Computed values

compound & symmetry & system & method & remark & result \\
\hline
Ti3AuN & Pm-3m & +1% biaxial strain in the (001) plane & GGA-PBEsol & without LO-TO splitting & highest optical phonon frequency at Γ 681 cm-1 \\
tetragonal CaBeZn$_{2}$O$_{4}$ & I$\bar{4}$2m, No. 121 & - & PBE0 & - & min. optical phonon freq. at Γ (imag. as negative) 157.9 cm-1 \\
rhombohedral ordered CdS$_{0.5}$Te$_{0.5}$ & R$\bar{3}$m, No. 166 & at a pressure of 2 GPa & rVV10 & without LO-TO splitting & highest optical phonon frequency at Γ 191 cm-1 \\
rhombohedral In$_{3}$GaAlP$_{5}$ & R3m, No. 160 & using the In$_{3}$GaAlAs$_{5}$ cell parameters & HSE06 & - & calculated electronic band gap 1.1 eV \\